DFT results

Crystal & Space group & Theory & Result \\
\hline
Ru3P4 & P21/m & r2SCAN+rVV10 & density 7.02 g/cc; formation energy with respect to competing phases 98 meV per atom; cohesive energy (E$_{coh}$) 5.46 eV/atom; D(E$_F$) 0.30 per eV per atom \\
orthorhombic yttrium copper tungsten oxide (Y$_4$Cu$_3$WO$_{12}$) & P2$_1$2$_1$2 & r2SCAN+U & E$_{form}$ -2.69 eV/atom \\